hybrid DFT (HSE06) predicts that FeIr2Rh (space group I-4m2) (at a pressure of 6 GPa) has a theoretical electronic band gap of 0.00 eV.
PET-MAD-S 1.6 (machine-learned potential) predicts that Cd4SSeTe2 (space group R3m) has a C44 of 12.89 GPa, a Hill-averaged Poisson ratio of 0.349, an isotropic aggregate VP of 3.407 km s⁻¹, a S-wave velocity of the polycrystalline material of 1.641 km s⁻¹ and an elastic Debye temperature θD of 174.9 K.